When K2Cu(C2O4)2·4H2O in P21/c is calculated with r2SCAN+U+rVV10, the energy above hull is 49 meV/atom and the density is 2.31 g/cm³.